First-principles data

DFT (PBEsol) run on rhombohedral TaMo7 (No. 166) (remark: without LO-TO splitting) finished: top optical phonon = 234 cm-1
HSE06 hybrid DFT run on tetragonal Cd4ZnTe5 (No. 82), (100) slab, 20.2 Å thick film finished: mean distance to the nearest neighbour = 2.722 Å, distance between the film's outermost nuclei = 19.91 Å, shortest distance between two atoms = 2.564 Å
rev-vdW-DF2 run on tetragonal Mo2GeSi3 (No. 99), (110) slab, 4.6 Å thick film finished: density of states within about 0.2 eV of the Fermi level = 0.740 states/eV per atom
r2SCAN meta-GGA run on hexagonal Mn3Ni (No. 194), (0001) slab, 3.9 Å thick film finished: calculated band gap = 0.00 eV
mBEEF run on trigonal TiPt4Se8Te2 (No. 156), neutral Ti(Pt) center (site 4 of 4), 45-atom supercell finished: density of states within about 0.4 eV of the Fermi level = 0.389 states/eV per atom, spin polarisation near the Fermi level = 12.15 %, net spin moment of the cell = 0.379 μB, largest spin moment on one atom = 0.162 μB
r2SCAN meta-GGA run on GaBiO4 (Cmmm), (010) surface, 10.1 Å film finished: mean distance to the nearest neighbour = 1.999 Å, distance between the film's outermost nuclei = 9.501 Å, shortest distance between two atoms = 1.902 Å
PBEsol+DMFT run on triclinic W3FeS4 (No. 2) finished: largest lasting moment of a d shell in the paramagnet = 2.952 μB, largest instantaneous moment of a d shell = 3.051 μB
DFT (PBEsol) run on orthorhombic AgCuIn2Bi2 (No. 22), (110) slab, 9.7 Å thick film finished: calculated band gap = 0.00 eV
DFT (PBEsol) run on orthorhombic Ta3B4 (No. 71), Ru(Ta) center (7-fold site), 1 out of 15 finished: substitution energy = 1.68 eV
HSE12s run on Mg2B (C2/m), (010) surface, 9.4 Å film finished: work function = 3.76 eV
HSE06 hybrid DFT run on orthorhombic LaAuZn2Si (No. 44), (010) slab, 12.7 Å thick film finished: work function = 3.67 eV
DFT (PBEsol) run on orthorhombic Nb3SiN (No. 63), (110) slab, 12.5 Å thick film finished: work function = 3.82 eV
r2SCAN meta-GGA run on NaBa3TaO6 (R-3c), Zr substituting for Ta, 1 in 4 finished: lattice constant a = 10.33 Å, lattice constant c = 11.98 Å, mean distance from the doped site to its 6 nearest neighbours = 2.119 Å, change in volume per atom = 0.968 %
HSE06 hybrid DFT run on tetragonal Au3Ag (No. 139), (100) slab, 8.1 Å thick film finished: calculated band gap = 0.00 eV
DFT (PBEsol) run on tetragonal Fe7Co (No. 139), (100) slab, 4.0 Å thick film finished: density of states within about 0.2 eV of the Fermi level = 1.111 states/eV per atom, spin polarisation near the Fermi level = -52.32 %, largest spin moment on one atom = 2.663 μB
TASK run on RbBeCl3 (Cmc21), (010) surface, 6.9 Å film finished: ionization energy = 7.10 eV